First-principles data

According to PBE0+SOC, PbTiZn<sub>2</sub>O<sub>6</sub> (R3) (remark: without LO-TO splitting) has a maximum zone-center phonon frequency (no LO-TO splitting) of 711 cm-1.

At the DFT-r2SCAN level, CuIrBa<sub>2</sub> (R3m) ((0001)-plane biaxial strain: +1.5%) (remark: without LO-TO splitting) shows a maximum zone-center phonon frequency (no LO-TO splitting) of 166 cm-1.

At the DFT-PBEsol level, Al<sub>4</sub>PAs<sub>2</sub>Sb (R3m) (remark: without LO-TO splitting) shows a maximum zone-center phonon frequency (no LO-TO splitting) of 431 cm-1.

According to vdW-DF-cx, NbZrSe<sub>4</sub> (P2/m) (remark: without LO-TO splitting) has a maximum zone-center phonon frequency (no LO-TO splitting) of 277 cm-1.